DFT results

According to HSE06, GeHfO3(11-20) surface in No. 160 (5.8 Å film) has an electron affinity of 2.29 eV.